DFT results

Compound  Space group  Method  Result
La6ZnGa5  Immm  DFT-r2SCAN  elastic stiffness C11 101 GPa; elastic stiffness C12 43.2 GPa; elastic stiffness C13 20.3 GPa; elastic stiffness C22 79.8 GPa; elastic stiffness C23 41.3 GPa; elastic stiffness C33 102 GPa
B2 Ru5 Sn1 Ta2  P4/mbm  DFT-r2SCAN  calculated E_g^SOC 0.00 eV
SrCrU2N5  Immm  r²SCAN shifted to the HSE06 gap  refractive index n along [100] at λ = 589 nm 4.38; refractive index along the b axis at 589 nm 3.56; RI at 589 nm (along c) 3.60
Cs1 I4 Rb1 Sr1  I4mm  r²SCAN+rVV10 shifted to the HSE06 gap  refractive index in the long-wavelength limit 1.74; ε_∞ 3.02; real part of the complex refractive index at 589 nm 1.78; birefringence in the long-wavelength limit 0.010; Δn at 589 nm 0.011; Abbe number V_d 24
Mg1 Pr1 Sn1  Pnma  DFT-r2SCAN  electric field gradient (EFG) V_zz at magnesium nuclei 0.45 ×10²¹ V/m²; quadrupole asymmetry parameter for magnesium 0.77; magnitude of e²qQ/h at the Mg site 2.17 MHz; highest Mg NQR frequency 0.597 MHz; electric field gradient (EFG) V_zz at tin nuclei 11.6 ×10²¹ V/m²; quadrupole asymmetry parameter for tin 0.13
Hg3NpSe2Cl6  C2/m  r²SCAN+U  magnetization 0.098 T
Cu3Cr9Se16  R3m  DFT-r2SCAN  formation energy from the elements -0.73 eV per atom
C₁₇H₁₆ClCuN₃O₂  P2₁  r²SCAN+rVV10 shifted to the HSE06 gap  refractive index along the b axis at 589 nm 1.62; real part of the refractive index at 589 nm with the electric field 33° off the a axis 1.82; refractive index (589 nm, 33° from c) 1.91